Within r2SCAN+rVV10, C20H12FeN8Pt (P-1, #2) is found to have a bulk over shear modulus of 2.00, a longitudinal sound speed of 4.50 km/s, a transverse sound speed of 2.46 km/s, a mean sound speed of 2.75 km/s, a Debye temperature of 370 K and a minimum lattice thermal conductivity of 1.1 W/(m K).
Within r2SCAN meta-GGA, AgAu5Ge (P4/mmm, #123) (remark: metallic, and in good metals electrons carry most of the heat) is found to have a bulk over shear modulus of 6.53, a longitudinal sound speed of 3.12 km/s, a transverse sound speed of 1.11 km/s, a mean sound speed of 1.26 km/s, a Debye temperature of 143 K and a minimum lattice thermal conductivity of 0.43 W/(m K).
Ni5Pt5Rh2 (C2/m, #12) was studied in r2SCAN meta-GGA (remark: metallic, and in good metals electrons carry most of the heat), where its bulk over shear modulus equals 2.42, its longitudinal sound speed equals 4.88 km/s, its transverse sound speed equals 2.52 km/s, its mean sound speed equals 2.82 km/s, its Debye temperature equals 354 K and its minimum lattice thermal conductivity equals 0.98 W/(m K).
Within r2SCAN+rVV10, europous chloride (Pnma, #62) is found to have a bulk over shear modulus of 2.41, a longitudinal sound speed of 3.61 km/s, a transverse sound speed of 1.87 km/s, a mean sound speed of 2.09 km/s, a Debye temperature of 214 K and a minimum lattice thermal conductivity of 0.48 W/(m K).
Within r2SCAN meta-GGA, Ag4GaMg (P4/mmm, #123) (remark: metallic, and in good metals electrons carry most of the heat) is found to have a bulk over shear modulus of 5.21, a longitudinal sound speed of 3.57 km/s, a transverse sound speed of 1.40 km/s, a mean sound speed of 1.58 km/s, a Debye temperature of 182 K and a minimum lattice thermal conductivity of 0.53 W/(m K).
Within r2SCAN meta-GGA, Mg3BeAl8O16 (P63mc) is found to have a bulk over shear modulus of 1.71, a longitudinal sound speed of 10.1 km/s, a transverse sound speed of 5.76 km/s, a mean sound speed of 6.40 km/s, a Debye temperature of 912 K and a minimum lattice thermal conductivity of 2.7 W/(m K).
O2Se2SnSr2 (C2/m, #12) was studied in r2SCAN meta-GGA, where its bulk over shear modulus equals 1.99, its longitudinal sound speed equals 4.22 km/s, its transverse sound speed equals 2.31 km/s, its mean sound speed equals 2.58 km/s, its Debye temperature equals 276 K and its minimum lattice thermal conductivity equals 0.64 W/(m K).
Within r2SCAN+rVV10, As2Ba2Mn (Ibam, #72) is found to have a bulk over shear modulus of 2.09, a longitudinal sound speed of 3.66 km/s, a transverse sound speed of 1.98 km/s, a mean sound speed of 2.21 km/s, a Debye temperature of 211 K and a minimum lattice thermal conductivity of 0.43 W/(m K).
Ga3Ir4MgY2 (P-4m2, #115) was studied in r2SCAN meta-GGA (remark: metallic, and in good metals electrons carry most of the heat), where its bulk over shear modulus equals 5.33, its longitudinal sound speed equals 4.02 km/s, its transverse sound speed equals 1.56 km/s, its mean sound speed equals 1.77 km/s, its Debye temperature equals 200 K and its minimum lattice thermal conductivity equals 0.57 W/(m K).
Al4GaLa2Pd3 (P-4m2, #115) was studied in r2SCAN meta-GGA (remark: metallic, and in good metals electrons carry most of the heat), where its bulk over shear modulus equals 3.98, its longitudinal sound speed equals 4.51 km/s, its transverse sound speed equals 1.96 km/s, its mean sound speed equals 2.21 km/s, its Debye temperature equals 243 K and its minimum lattice thermal conductivity equals 0.64 W/(m K).
Mn4Se8Sn (R-3m, #166) was studied in r2SCAN meta-GGA (remark: metallic, and in good metals electrons carry most of the heat), where its bulk over shear modulus equals 1.44, its longitudinal sound speed equals 3.54 km/s, its transverse sound speed equals 2.12 km/s, its mean sound speed equals 2.35 km/s, its Debye temperature equals 242 K and its minimum lattice thermal conductivity equals 0.52 W/(m K).
CaO6P2Rb2 (R-3m, #166) was studied in r2SCAN meta-GGA, where its bulk over shear modulus equals 1.92, its longitudinal sound speed equals 5.80 km/s, its transverse sound speed equals 3.22 km/s, its mean sound speed equals 3.58 km/s, its Debye temperature equals 427 K and its minimum lattice thermal conductivity equals 1.1 W/(m K).
Sc3Mg2Al (P4/mmm) was studied in r2SCAN meta-GGA (remark: metallic, and in good metals electrons carry most of the heat), where its bulk over shear modulus equals 1.65, its longitudinal sound speed equals 6.35 km/s, its transverse sound speed equals 3.68 km/s, its mean sound speed equals 4.08 km/s, its Debye temperature equals 435 K and its minimum lattice thermal conductivity equals 0.98 W/(m K).
AlCo2Hf2InIr2 (P-4m2, #115) was studied in r2SCAN meta-GGA (remark: metallic, and in good metals electrons carry most of the heat), where its bulk over shear modulus equals 2.19, its longitudinal sound speed equals 4.78 km/s, its transverse sound speed equals 2.55 km/s, its mean sound speed equals 2.84 km/s, its Debye temperature equals 339 K and its minimum lattice thermal conductivity equals 0.88 W/(m K).
GaLa3Ni (C2/m, #12) was studied in r2SCAN meta-GGA (remark: metallic, and in good metals electrons carry most of the heat), where its bulk over shear modulus equals 3.45, its longitudinal sound speed equals 3.01 km/s, its transverse sound speed equals 1.38 km/s, its mean sound speed equals 1.55 km/s, its Debye temperature equals 155 K and its minimum lattice thermal conductivity equals 0.36 W/(m K).
AgAu2Ca4Pt (R-3m, #166) was studied in r2SCAN meta-GGA (remark: metallic, and in good metals electrons carry most of the heat), where its bulk over shear modulus equals 2.48, its longitudinal sound speed equals 3.31 km/s, its transverse sound speed equals 1.69 km/s, its mean sound speed equals 1.90 km/s, its Debye temperature equals 198 K and its minimum lattice thermal conductivity equals 0.46 W/(m K).
Cu4La3Zn2 (C2/m, #12) was studied in r2SCAN meta-GGA (remark: metallic, and in good metals electrons carry most of the heat), where its bulk over shear modulus equals 4.69, its longitudinal sound speed equals 3.45 km/s, its transverse sound speed equals 1.41 km/s, its mean sound speed equals 1.59 km/s, its Debye temperature equals 171 K and its minimum lattice thermal conductivity equals 0.45 W/(m K).
Within r2SCAN+rVV10, C6H5NO7PbS (P-1) is found to have a bulk over shear modulus of 2.49, a longitudinal sound speed of 3.40 km/s, a transverse sound speed of 1.74 km/s, a mean sound speed of 1.95 km/s, a Debye temperature of 263 K and a minimum lattice thermal conductivity of 0.78 W/(m K).
Within r2SCAN meta-GGA, potassium tetracyanidocuprate(I) (R3c, #161) is found to have a bulk over shear modulus of 2.66, a longitudinal sound speed of 3.67 km/s, a transverse sound speed of 1.84 km/s, a mean sound speed of 2.06 km/s, a Debye temperature of 230 K and a minimum lattice thermal conductivity of 0.57 W/(m K).
Within r2SCAN meta-GGA, La2Mg3Rh2 (C2/m, #12) (remark: metallic, and in good metals electrons carry most of the heat) is found to have a bulk over shear modulus of 2.90, a longitudinal sound speed of 3.95 km/s, a transverse sound speed of 1.92 km/s, a mean sound speed of 2.16 km/s, a Debye temperature of 226 K and a minimum lattice thermal conductivity of 0.54 W/(m K).
Ba8SrCa2 (C2/m) was studied in r2SCAN meta-GGA (remark: metallic, and in good metals electrons carry most of the heat), where its bulk over shear modulus equals 1.82, its longitudinal sound speed equals 2.33 km/s, its transverse sound speed equals 1.31 km/s, its mean sound speed equals 1.46 km/s, its Debye temperature equals 110 K and its minimum lattice thermal conductivity equals 0.18 W/(m K).
Within r2SCAN meta-GGA, AsGaSZn (R3m, #160) is found to have a bulk over shear modulus of 1.76, a longitudinal sound speed of 5.24 km/s, a transverse sound speed of 2.98 km/s, a mean sound speed of 3.31 km/s, a Debye temperature of 356 K and a minimum lattice thermal conductivity of 0.81 W/(m K).
Within r2SCAN meta-GGA, CuSeY2 (Cmcm, #63) (remark: metallic, and in good metals electrons carry most of the heat) is found to have a bulk over shear modulus of 2.16, a longitudinal sound speed of 4.66 km/s, a transverse sound speed of 2.49 km/s, a mean sound speed of 2.79 km/s, a Debye temperature of 292 K and a minimum lattice thermal conductivity of 0.66 W/(m K).
Within r2SCAN meta-GGA, Ca2FN2 (C2/c, #15) (remark: metallic, and in good metals electrons carry most of the heat) is found to have a bulk over shear modulus of 1.91, a longitudinal sound speed of 6.55 km/s, a transverse sound speed of 3.64 km/s, a mean sound speed of 4.05 km/s, a Debye temperature of 492 K and a minimum lattice thermal conductivity of 1.3 W/(m K).
Ba3Hg10In (Immm, #71) was studied in r2SCAN meta-GGA (remark: metallic, and in good metals electrons carry most of the heat), where its bulk over shear modulus equals 3.67, its longitudinal sound speed equals 2.16 km/s, its transverse sound speed equals 0.97 km/s, its mean sound speed equals 1.09 km/s, its Debye temperature equals 106 K and its minimum lattice thermal conductivity equals 0.24 W/(m K).
Ba3Ge2MgO8 (P-3, #147) was studied in r2SCAN meta-GGA, where its bulk over shear modulus equals 1.77, its longitudinal sound speed equals 5.34 km/s, its transverse sound speed equals 3.03 km/s, its mean sound speed equals 3.37 km/s, its Debye temperature equals 407 K and its minimum lattice thermal conductivity equals 1.0 W/(m K).
La2TeS2 (P-3m1) was studied in r2SCAN+rVV10, where its bulk over shear modulus equals 2.34, its longitudinal sound speed equals 4.23 km/s, its transverse sound speed equals 2.21 km/s, its mean sound speed equals 2.47 km/s, its Debye temperature equals 236 K and its minimum lattice thermal conductivity equals 0.50 W/(m K).
HfMgO6Y2 (P2_1/c, #14) was studied in r2SCAN meta-GGA, where its bulk over shear modulus equals 1.94, its longitudinal sound speed equals 6.45 km/s, its transverse sound speed equals 3.57 km/s, its mean sound speed equals 3.97 km/s, its Debye temperature equals 515 K and its minimum lattice thermal conductivity equals 1.4 W/(m K).
Within r2SCAN meta-GGA, CoMn3V4 (Pmmm, #47) (remark: metallic, and in good metals electrons carry most of the heat) is found to have a bulk over shear modulus of 1.01, a longitudinal sound speed of 5.62 km/s, a transverse sound speed of 3.67 km/s, a mean sound speed of 4.02 km/s, a Debye temperature of 514 K and a minimum lattice thermal conductivity of 1.3 W/(m K).
Within r2SCAN meta-GGA, Rh2SiTi (I4/mmm, #139) (remark: metallic, and in good metals electrons carry most of the heat) is found to have a bulk over shear modulus of 3.29, a longitudinal sound speed of 6.22 km/s, a transverse sound speed of 2.89 km/s, a mean sound speed of 3.26 km/s, a Debye temperature of 406 K and a minimum lattice thermal conductivity of 1.2 W/(m K).
CoIrO8Sc2 (Cmmm, #65) was studied in r2SCAN+U, where its bulk over shear modulus equals 2.43, its longitudinal sound speed equals 6.91 km/s, its transverse sound speed equals 3.56 km/s, its mean sound speed equals 3.99 km/s, its Debye temperature equals 529 K and its minimum lattice thermal conductivity equals 1.6 W/(m K).
Cu3Sb4Sc3 (I-43d, #220) was studied in r2SCAN meta-GGA, where its bulk over shear modulus equals 1.83, its longitudinal sound speed equals 4.71 km/s, its transverse sound speed equals 2.65 km/s, its mean sound speed equals 2.95 km/s, its Debye temperature equals 323 K and its minimum lattice thermal conductivity equals 0.76 W/(m K).